| Formula | Space group | Functional | Energy of mixing ΔE_mix (reference states: Ba2SiO4 and Ba2GeO4, both in space group P21/m) [meV/atom] |
|---|---|---|---|
| Ba4SiGeO8 | Pm, #6 | r2SCAN meta-GGA | 3.087 |